- CH3OH on the (0001) face of ruthenium precovered by 1,3-cyclohexadiene at 1.9 per nm², 1.59 nm² cell, chd: 1,3-cyclohexadiene: r²SCAN+rVV10//rev-vdW-DF2 (remark: the same calculation in rev-vdW-DF2 missed its lab check on clean surfaces; the clean surface's cell may differ in width) adsorption energy relative to that on the clean surface (positive = destabilized) 0.21 eV
- α-AlF3(01-12) at the pentacoordinated surface site, reaction Al* + 3 F* + 3 CH3SH(g) → Al vacancy + Al(SCH3)3(g) + 3 HF(g) at a top Al atom (originally bonded to 5 F), 1.92 nm² cell: HSE06-D3(BJ)//r²SCAN+rVV10 (remark: r2SCAN+rVV10 missed its lab check on which materials etch) overall reaction energy, normalized per atom removed 7.18 eV
- bilayer of BiTeCl (Cl-Bi-Te from the bottom) on BiTeCl (Te-Bi-Cl from the bottom) in AbC CbA stacking, sites lettered from the bottom, anions in capitals: HSE06-D3(BJ) on r²SCAN+rVV10 geometries (remark: not checked against measurements; sensitive to the layer spacing, which this method didn't relax) stacking energy with respect to AbC AcB 127.57 meV per unit cell
- B diffusion along the Σ3 (111)[1-10] symmetric tilt grain boundary in fcc Rh: r²SCAN (remark: this method missed its lab check) relative energy of substitutional B, referenced to the most stable B state there 1.12 eV, ΔE(B_i) relative to the most stable B state there 0.00 eV
- IGZO (InGaZnO4) in No. 10, defect pair of Si substituting for Ga and an In vacancy, with its cations ordered, on the In site with 6 O neighbours at a mean 2.19 Å, net spin 2 μB at charge +2 and 1 μB at charge +1: HISS (remark: the same atoms are lower as another defect; such values missed their lab check) relaxation energy in charge state +2, from the equilibrium geometry of charge state +1 1.28 eV, Huang–Rhys factor S for relaxation in charge state +2 from the geometry of charge state +1 40, effective mode energy in charge state +2, one-dimensional +2/+1 configuration coordinate 28 meV, relaxation energy in charge state +1, from the equilibrium geometry of charge state +2 1.37 eV, Huang–Rhys factor S for relaxation in charge state +1 from the geometry of charge state +2 38, effective mode energy in charge state +1, one-dimensional +2/+1 configuration coordinate 33 meV
- amorphous In-Ga-Zn-O (In:Ga:Zn = 5:1:3), O atom (bonded to 2 In and 2 Zn; 3.98 Å from the defect) at an O vacancy with one H 2.5 Å away (charge -1; as H on metal; the missing O was bonded to 2 In, 1 Ga and 1 Zn; the metals nearest to the vacant site are In at 1.8 Å, In at 1.9 Å, In at 2.7 Å, In at 3.3 Å and Ga at 3.6 Å): r²SCAN (remark: such values missed their lab check; a learned potential made the glass; it may ionize in a larger cell; metals trap two of the electrons, and in HSE06 such forms are almost never as stable as charge +1) electric quadrupole coupling constant C_Q of the O-17 nucleus -1.91 MHz, η_Q 0.66
- polar orthorhombic (Pca21) ZrO2 with S on 3.12% of the anion sites, stress-free, Zr32O62S2 cell, uniform polarization reversal with oxygen crossing the cation planes, through Pbcm: HSE06 on r²SCAN+rVV10 geometries (remark: not checked against measurements) ferroelectric switching barrier 112.2 meV per formula unit
- near-interfacial germanium vacancy in a SiO2/Si0.75Ge0.25 heterostructure ((110) orientation, Si0.75Ge0.25 strained to match Si), 2.8 Å into the Si0.75Ge0.25 from interface 1, at a site bonded to 4 Si, Fermi level at the VBM of Si0.75Ge0.25, against Ge: HISS (remark: one site in one model; includes a wider rearrangement of the stack; not converged with the cell's size; not checked against measurements) defect formation energy E_f for q = 0 4.36 eV
- sublimation Ca2(iPr-guan)4(s) → Ca2(iPr-guan)4(g), molecular crystal, space group P-1, 2 formula units per primitive cell, hypothetical packing copied from the Sr analogue: r²SCAN+rVV10//rev-vdW-DF2 (remark: the same calculation in rev-vdW-DF2 missed its lab check on differences between like compounds) static-lattice sublimation energy 195.6 kJ mol⁻¹, ΔH_sub(298 K) estimated as ΔE_static − 2RT 190.7 kJ mol⁻¹
- Ga atom dissolved interstitially in amorphous HfO2, charge +1, Fermi level at mid-gap, mean over cells' lowest sites: r²SCAN+rVV10 on r²SCAN geometries (remark: not checked against measurements; a learned potential made the glass; the glass settled further in some cells) E_sol (ref. bulk Ga) 0.63 eV, solution energy relative to a free Ga atom -2.40 eV
- otherwise H-saturated 3C-SiC(001)-2×1 slab, reaction GeH4(g) → GeH3* + H* (dissociative adsorption) at the two atoms of one dimer (bare Si and bare Si), 1.52 nm² cell: transition-state theory on RPBE//r²SCAN+rVV10 (remark: r2SCAN+rVV10 missed its lab check on barriers) log10 r (r in s⁻¹ per free site), from the gas phase at 1 Torr and 1100 °C 1.7, log10 r (r in s⁻¹ per free site), from the gas phase at 1 Torr and 1350 °C 2.0, log10 r (r in s⁻¹ per free site), from the gas phase at 1 Torr and 1600 °C 2.2
- In-Zn-O in the amorphous phase (In:Zn at. ratio 1:2), Zn atom (bonded to 4 O; 2.46 Å from the defect) at interstitial H (charge +1; as a hydroxyl; nearest metals Zn at 2.4 Å, Zn at 2.4 Å, Zn at 2.5 Å, Zn at 2.6 Å and In at 2.6 Å): r²SCAN (remark: not checked against measurements; a learned potential made the glass; without the cell's charged background, about 0.2 eV higher per unit of positive charge; with the core hole its sign may differ) initial-state zinc 1s core-electron binding energy minus its mean value in the film without defects 0.43 eV, Zn 1s binding energy shift without final-state effects, relative to the same atom in the absence of the defect 0.38 eV
- HI adsorbed on I-precovered Mo(321) with 6.3 I atoms per nm², 1.11 nm² cell: rev-vdW-DF2 (remark: this method missed its lab check on clean surfaces; an adsorbed state may be short-lived) ΔE_ads (negative for stable adsorption) -0.50 eV, adsorption energy relative to that on the clean surface (positive = destabilized) 0.47 eV
- Al(C2H5)F2* → Al(C2H5)F* + F* on Al/Ru-terminated RuAl(110): optB88-vdW//rev-vdW-DF2 (remark: the same calculation in rev-vdW-DF2 missed its lab check; the top lies below the separated reactants or products) activation barrier relative to the adsorbed reactant 0.51 eV, TS energy vs. gas-phase reactant -1.28 eV
- O hopping along the Ir/TiN coincidence interface (Ir(111) ∥ TiN(111), Ti-terminated), matched at 16:13 surface cells, rotated by 13.9°, TiN strained by 0.8% and 0.8%: GGA-PBEsol (remark: the same calculation in r2SCAN missed its lab check; an idealized interface; metastable, as the host can rebuild around the defect) relative energy of substitutional O, referenced to the most stable O state there 0.59 eV
- single zinc adatom at the B-type step edge, with its triangular microfacet, on gold (111): transition-state theory on r²SCAN+rVV10 (remark: this method missed its lab check on barriers) Γ_edge per path for hops along the step foot at 25 °C 9.6e+09 s⁻¹, Γ_edge per path for hops along the step foot at 100 °C 2.8e+10 s⁻¹, Γ_edge per path for hops along the step foot at 250 °C 9.4e+10 s⁻¹
- manganese-doped wurtzite ZnO (16.7% of cation sites), stress-free, one quasi-random Zn40Mn8O48 cell, uniform polarization reversal through the layered hexagonal structure: HSE06 on r²SCAN+rVV10 geometries (remark: not checked against measurements; a structure has almost no gap, so the k-mesh may be too coarse; an electronic state is unsure; sensitive to the k-mesh or electronic state) ferroelectric switching barrier 112.7 meV per formula unit
- 4-atom bismuth nucleus on the clean InP(110) surface, unreacted with the surface: rev-vdW-DF2 (remark: the same calculation in r2SCAN+rVV10 missed its lab check) heaped or upright minus flat-lying energy difference 0.46 eV
- α-cristobalite SiO2(101) with 4.9 single silanols per nm², N atom (in C10H26MoN3O; bonded to C and Mo) of the adsorbed product of the step O-Mo(NtBu)2(NMe2)* + H2O → O-Mo(NtBu)(NHtBu)(NMe2)(OH)* (earlier: Mo(NtBu)2(NMe2)2 binds at O-H and loses NMe2 as HNMe2), coverage 0.61 per nm²: r²SCAN ΔSCF on r²SCAN+rVV10 geometries (remark: not checked against measurements; the product may have lower forms) core-level N 1s binding-energy shift (relative to N bonded to C and Mo in gaseous Mo(NtBu)2(NMe2)2) 1.68 eV, initial-state part of the N 1s shift (relative to N bonded to C and Mo in gaseous Mo(NtBu)2(NMe2)2) 2.19 eV, final-state (screening) part of the N 1s shift (relative to N bonded to C and Mo in gaseous Mo(NtBu)2(NMe2)2) -0.51 eV
- beta-gallium(III) oxide, Sb substituting for Ga, charge +1, spin 1/2, on the Ga site with 6 O at a mean 2.00 Å, about Cs symmetry, nucleus: Ga with 4 O at 1.82 to 1.85 Å, 3.42 Å from the atom with the most spin, mean of 2 alike: PBEsol on HSE06 geometries (remark: this charge is never the stable one) nuclear quadrupole coupling constant (NQCC) of gallium-69 -23.9 MHz, Voronoi atomic spin population ρ 0.009 electrons
- Si–Ge bond cleavage in SiH(GeH3)(OH)-GeH3 (a cluster model of SiGe) by HF together with H3O⁺ in aqueous solution, 3 further explicit waters, etchant at 1 mol/L, its parts already together, associative path: r²SCAN-D4/SMD//B3LYP-D4 (remark: this method missed its lab check) G_rel of the reactant complex (RC) at 25 °C, with the infinitely separated reactants set to zero 22.1 kJ mol⁻¹, relative Gibbs free energy of TS1 (Si-F bond forming and 2 H transfers, 25 °C, separated reactants set to zero) 49.8 kJ mol⁻¹, relative Gibbs energy of the intermediate adduct (25 °C, separated reactants taken as zero) 26.7 kJ mol⁻¹, relative Gibbs energy of TS2 at 25 °C (Si-Ge cleavage and 2 H transfers, separated reactants set to zero) 93.5 kJ mol⁻¹, ΔG of the product complex vs. separated reactants (25 °C) -75.0 kJ mol⁻¹
- periclase (magnesium oxide), defect pair of N substituting for O and Na substituting for Mg, charge +1, spin 1/2, about Cs symmetry, nucleus: Mg with 5 O at 1.93 to 2.15 Å and 1 N at 1.97 Å, 1.97 Å from the atom with the most spin: DD-PBE0 on HSE06 geometries (remark: this charge is never the stable one; the isotropic part lacks core polarization) ²⁵Mg Fermi contact term a_iso 2.49 MHz, axial component b of the ²⁵Mg hyperfine tensor (A_∥ = A_iso + 2b) -0.30 MHz
- wurtzite zinc oxide, defect pair of Ag substituting for Zn and F substituting for O, charge +1, spin 1/2, about Cs symmetry, nucleus: O with 4 Zn at 1.94 to 2.04 Å, 3.04 Å from the atom with the most spin: r²SCAN on HSE06 geometries e²qQ/h for ¹⁷O -0.40 MHz, Voronoi atomic spin population ρ 0.015 electrons
- GaAs in F-43m, Si on Ga's site at the Ga core of the Frank partial of vacancy type, Burgers vector 1/3⟨111⟩, line along ⟨110⟩, fault plane (111), lowest core structure found, one defect per 16.0 Å of line: HSE06 on r²SCAN geometries (remark: not checked against measurements) ground-state charge of the core-segregated defect with E_F at the middle of the band gap 1 e, most stable charge state in the bulk with the Fermi level at mid-gap 1 e